Calculated properties

compound	space group	method	result
Fe-Ni-Al compound Fe₃Ni₄Al	I4/mmm, No. 139	DFT (r2SCAN)	mean Fe Bader volume 11.2 Å^3; mean Ni Bader volume 13.0 Å^3; mean Al Bader volume 5.4 Å^3
Ta-Nb-W compound Ta₂Nb₅W	I4/mmm, No. 139	DFT (r2SCAN)	mean Ta Bader volume 18.8 Å^3; mean Nb Bader volume 16.6 Å^3; mean W Bader volume 21.2 Å^3
CHf₃P	Cmcm, No. 63	DFT (r2SCAN)	mean Hf Bader volume 14.5 Å^3; mean C Bader volume 13.9 Å^3; mean P Bader volume 21.9 Å^3
Y2SnSe	R-3m	r²SCAN+rVV10	mean Y Bader volume 16.8 Å^3; mean Sn Bader volume 40.4 Å^3; mean Se Bader volume 33.9 Å^3
CaCoLaNbO₆	Pc, No. 7	r²SCAN+U	mean Ca Bader volume 11.8 Å^3; mean La Bader volume 17.5 Å^3; mean Co Bader volume 9.0 Å^3; mean Nb Bader volume 8.7 Å^3; mean O Bader volume 12.9 Å^3
SrCuAgGe₂ (strontium copper silver germanide)	I4̄m2, No. 119	DFT (r2SCAN)	mean Sr Bader volume 18.5 Å^3; mean Cu Bader volume 16.5 Å^3; mean Ag Bader volume 20.7 Å^3; mean Ge Bader volume 22.2 Å^3
Mg₂AuAlSe₄ (magnesium gold aluminum selenide)	I4̄2m, No. 121	r²SCAN+rVV10	mean Mg Bader volume 6.7 Å^3; mean Au Bader volume 27.9 Å^3; mean Al Bader volume 6.2 Å^3; mean Se Bader volume 37.9 Å^3
Y2ZnInAl	P21/m	DFT (r2SCAN)	mean Y Bader volume 18.5 Å^3; mean Zn Bader volume 24.8 Å^3; mean In Bader volume 35.9 Å^3; mean Al Bader volume 19.9 Å^3